First-principles data

When Mg₅Ag₄Au (space group P4/mmm, #123) is calculated with r2SCAN, the imaginary dielectric function ε_2 (interband only) at 0.5 eV is 29, the imaginary dielectric function ε_2 (interband only) at 0.75 eV is 21, the imaginary dielectric function ε_2 (interband only) at 1 eV is 17, the imaginary dielectric function ε_2 (interband only) at 1.25 eV is 12, the imaginary dielectric function ε_2 (interband only) at 1.5 eV is 13 and the imaginary dielectric function ε_2 (interband only) at 2 eV is 19.
When Ba₂Ag₂Al₃ (space group C2/m, #12) is calculated with r2SCAN, the imaginary dielectric function ε_2 (interband only) at 3 eV is 9.6 and the imaginary dielectric function ε_2 (interband only) at 5 eV is 4.8.
We ran r2SCAN on La3Cu2Ag4 (space group C2/m) and found that its imaginary dielectric function ε_2 (interband only) at 0.5 eV is 48, its imaginary dielectric function ε_2 (interband only) at 0.75 eV is 45, its imaginary dielectric function ε_2 (interband only) at 1 eV is 53, its imaginary dielectric function ε_2 (interband only) at 1.25 eV is 40, its imaginary dielectric function ε_2 (interband only) at 1.5 eV is 16 and its imaginary dielectric function ε_2 (interband only) at 2 eV is 6.9.
We ran r2SCAN on LaFe₂B₂ (space group I4/mmm, #139) and found that its imaginary dielectric function ε_2 (interband only) at 0.5 eV is 67, its imaginary dielectric function ε_2 (interband only) at 0.75 eV is 40, its imaginary dielectric function ε_2 (interband only) at 1 eV is 21, its imaginary dielectric function ε_2 (interband only) at 1.25 eV is 20, its imaginary dielectric function ε_2 (interband only) at 1.5 eV is 18 and its imaginary dielectric function ε_2 (interband only) at 2 eV is 13.
We ran r2SCAN on PdAu2 (space group I4/mmm) and found that its imaginary dielectric function ε_2 (interband only) at 3 eV is 9.6 and its imaginary dielectric function ε_2 (interband only) at 5 eV is 5.0.
We ran r2SCAN on Ru5Al6 (space group Immm) and found that its imaginary dielectric function ε_2 (interband only) at 0.5 eV is 80, its imaginary dielectric function ε_2 (interband only) at 0.75 eV is 32, its imaginary dielectric function ε_2 (interband only) at 1 eV is 22, its imaginary dielectric function ε_2 (interband only) at 1.25 eV is 22, its imaginary dielectric function ε_2 (interband only) at 1.5 eV is 18 and its imaginary dielectric function ε_2 (interband only) at 2 eV is 17.
We ran r2SCAN on Zr₄GaC₂S (space group P6̄m2, #187) and found that its imaginary dielectric function ε_2 (interband only) at 0.5 eV is 41, its imaginary dielectric function ε_2 (interband only) at 0.75 eV is 33, its imaginary dielectric function ε_2 (interband only) at 1 eV is 31, its imaginary dielectric function ε_2 (interband only) at 1.25 eV is 28, its imaginary dielectric function ε_2 (interband only) at 1.5 eV is 21 and its imaginary dielectric function ε_2 (interband only) at 2 eV is 14.
When CaYRu₂Si₂ (space group P4mm, #99) is calculated with r2SCAN, the imaginary dielectric function ε_2 (interband only) at 0.5 eV is 13, the imaginary dielectric function ε_2 (interband only) at 0.75 eV is 18, the imaginary dielectric function ε_2 (interband only) at 1 eV is 22, the imaginary dielectric function ε_2 (interband only) at 1.25 eV is 24, the imaginary dielectric function ε_2 (interband only) at 1.5 eV is 17 and the imaginary dielectric function ε_2 (interband only) at 2 eV is 17.
When CaNi₄Ga₄ (space group P4₂/nmc, #137) is calculated with r2SCAN, the imaginary dielectric function ε_2 (interband only) at 3 eV is 11 and the imaginary dielectric function ε_2 (interband only) at 5 eV is 7.5.
We ran r2SCAN on YScMg₂Ag₄ (space group R3̄m, #166) and found that its imaginary dielectric function ε_2 (interband only) at 3 eV is 6.6 and its imaginary dielectric function ε_2 (interband only) at 5 eV is 7.6.
When Sr₃Zn₈Ga₃ (space group C2/m, #12) is calculated with r2SCAN, the imaginary dielectric function ε_2 (interband only) at 3 eV is 11 and the imaginary dielectric function ε_2 (interband only) at 5 eV is 4.4.
We ran r2SCAN on Sc₂ZnGa₈ (space group P4/mmm, #123) and found that its imaginary dielectric function ε_2 (interband only) at 0.5 eV is 133, its imaginary dielectric function ε_2 (interband only) at 0.75 eV is 66, its imaginary dielectric function ε_2 (interband only) at 1 eV is 53, its imaginary dielectric function ε_2 (interband only) at 1.25 eV is 49, its imaginary dielectric function ε_2 (interband only) at 1.5 eV is 39 and its imaginary dielectric function ε_2 (interband only) at 2 eV is 32.
When MgRhCuZn (space group F4̄3m, #216) is calculated with r2SCAN, the imaginary dielectric function ε_2 (interband only) at 0.5 eV is 47, the imaginary dielectric function ε_2 (interband only) at 0.75 eV is 30, the imaginary dielectric function ε_2 (interband only) at 1 eV is 8.9, the imaginary dielectric function ε_2 (interband only) at 1.25 eV is 8.1, the imaginary dielectric function ε_2 (interband only) at 1.5 eV is 11 and the imaginary dielectric function ε_2 (interband only) at 2 eV is 11.
We ran r²SCAN+rVV10 on BiInS2 (space group P2) and found that its imaginary dielectric function ε_2 (interband only) at 0.5 eV is 2.3, its imaginary dielectric function ε_2 (interband only) at 0.75 eV is 3.5, its imaginary dielectric function ε_2 (interband only) at 1 eV is 26, its imaginary dielectric function ε_2 (interband only) at 1.25 eV is 12, its imaginary dielectric function ε_2 (interband only) at 1.5 eV is 6.0 and its imaginary dielectric function ε_2 (interband only) at 2 eV is 4.9.
We ran r2SCAN on ordered Mg₀.₇₅Cd₀.₂₅ (space group P6₃/mmc, #194) and found that its imaginary dielectric function ε_2 (interband only) at 3 eV is 4.2 and its imaginary dielectric function ε_2 (interband only) at 5 eV is 0.67.
We ran r2SCAN on RhPd₂Au (space group R3̄m, #166) and found that its imaginary dielectric function ε_2 (interband only) at 0.5 eV is 98, its imaginary dielectric function ε_2 (interband only) at 0.75 eV is 67, its imaginary dielectric function ε_2 (interband only) at 1 eV is 45, its imaginary dielectric function ε_2 (interband only) at 1.25 eV is 37, its imaginary dielectric function ε_2 (interband only) at 1.5 eV is 32 and its imaginary dielectric function ε_2 (interband only) at 2 eV is 22.
When Gd₂Co₂Br (space group P6̄m2, #187) is calculated with r2SCAN, the imaginary dielectric function ε_2 (interband only) at 0.5 eV is 19, the imaginary dielectric function ε_2 (interband only) at 0.75 eV is 11, the imaginary dielectric function ε_2 (interband only) at 1 eV is 13, the imaginary dielectric function ε_2 (interband only) at 1.25 eV is 12, the imaginary dielectric function ε_2 (interband only) at 1.5 eV is 9.5 and the imaginary dielectric function ε_2 (interband only) at 2 eV is 13.
We ran r2SCAN on Ba₂AmOsO₆ (space group Fm3̄m, #225) and found that its imaginary dielectric function ε_2 (interband only) at 3 eV is 0.64 and its imaginary dielectric function ε_2 (interband only) at 5 eV is 2.3.
We ran r2SCAN on ZrTiZnIn (space group P4mm, #99) and found that its imaginary dielectric function ε_2 (interband only) at 0.5 eV is 50, its imaginary dielectric function ε_2 (interband only) at 0.75 eV is 43, its imaginary dielectric function ε_2 (interband only) at 1 eV is 34, its imaginary dielectric function ε_2 (interband only) at 1.25 eV is 26, its imaginary dielectric function ε_2 (interband only) at 1.5 eV is 21 and its imaginary dielectric function ε_2 (interband only) at 2 eV is 16.
We ran r2SCAN on Y₂Rh₁₂P₇ (space group P3̄, #147) and found that its imaginary dielectric function ε_2 (interband only) at 0.5 eV is 43, its imaginary dielectric function ε_2 (interband only) at 0.75 eV is 31, its imaginary dielectric function ε_2 (interband only) at 1 eV is 27, its imaginary dielectric function ε_2 (interband only) at 1.25 eV is 23, its imaginary dielectric function ε_2 (interband only) at 1.5 eV is 21 and its imaginary dielectric function ε_2 (interband only) at 2 eV is 21.
We ran r2SCAN on Y₆S₅ (space group C2/m, #12) and found that its imaginary dielectric function ε_2 (interband only) at 0.5 eV is 75, its imaginary dielectric function ε_2 (interband only) at 0.75 eV is 51, its imaginary dielectric function ε_2 (interband only) at 1 eV is 42, its imaginary dielectric function ε_2 (interband only) at 1.25 eV is 29, its imaginary dielectric function ε_2 (interband only) at 1.5 eV is 20 and its imaginary dielectric function ε_2 (interband only) at 2 eV is 8.4.
When LaRh₂Sn₂ (space group I4/mmm, #139) is calculated with r2SCAN, the imaginary dielectric function ε_2 (interband only) at 3 eV is 9.4 and the imaginary dielectric function ε_2 (interband only) at 5 eV is 7.7.
When BaPtZn₂P (space group I4mm, #107) is calculated with r2SCAN, the imaginary dielectric function ε_2 (interband only) at 3 eV is 14 and the imaginary dielectric function ε_2 (interband only) at 5 eV is 7.3.
When ScMnPdPt (space group F4̄3m, #216) is calculated with r2SCAN, the imaginary dielectric function ε_2 (interband only) at 3 eV is 8.0 and the imaginary dielectric function ε_2 (interband only) at 5 eV is 12.
We ran r2SCAN on Sr₂NiZn₃ (space group Pmm2, #25) and found that its imaginary dielectric function ε_2 (interband only) at 3 eV is 5.0 and its imaginary dielectric function ε_2 (interband only) at 5 eV is 2.2.
We ran r2SCAN on LaPt₂Zn₅ (space group Immm, #71) and found that its imaginary dielectric function ε_2 (interband only) at 0.5 eV is 84, its imaginary dielectric function ε_2 (interband only) at 0.75 eV is 63, its imaginary dielectric function ε_2 (interband only) at 1 eV is 50, its imaginary dielectric function ε_2 (interband only) at 1.25 eV is 37, its imaginary dielectric function ε_2 (interband only) at 1.5 eV is 30 and its imaginary dielectric function ε_2 (interband only) at 2 eV is 15.
When Sc3Pt4In (space group Pmma) is calculated with r2SCAN, the imaginary dielectric function ε_2 (interband only) at 0.5 eV is 97, the imaginary dielectric function ε_2 (interband only) at 0.75 eV is 45, the imaginary dielectric function ε_2 (interband only) at 1 eV is 33, the imaginary dielectric function ε_2 (interband only) at 1.25 eV is 16, the imaginary dielectric function ε_2 (interband only) at 1.5 eV is 9.1 and the imaginary dielectric function ε_2 (interband only) at 2 eV is 5.5.
We ran r2SCAN on CaCo₂N₂ (space group I4/mcm, #140) and found that its imaginary dielectric function ε_2 (interband only) at 3 eV is 9.0 and its imaginary dielectric function ε_2 (interband only) at 5 eV is 4.9.
We ran r2SCAN on Y2Co3Ga (space group P63/mmc) and found that its imaginary dielectric function ε_2 (interband only) at 3 eV is 14 and its imaginary dielectric function ε_2 (interband only) at 5 eV is 7.4.
We ran r2SCAN on Pd9AuBi2 (space group P4/mmm) and found that its imaginary dielectric function ε_2 (interband only) at 3 eV is 12 and its imaginary dielectric function ε_2 (interband only) at 5 eV is 5.9.
We ran r2SCAN on Co3Al (space group Fm-3m) and found that its imaginary dielectric function ε_2 (interband only) at 3 eV is 9.8 and its imaginary dielectric function ε_2 (interband only) at 5 eV is 6.4.
When LaPdZn₁₁ (space group C2/m, #12) is calculated with r2SCAN, the imaginary dielectric function ε_2 (interband only) at 3 eV is 11 and the imaginary dielectric function ε_2 (interband only) at 5 eV is 5.9.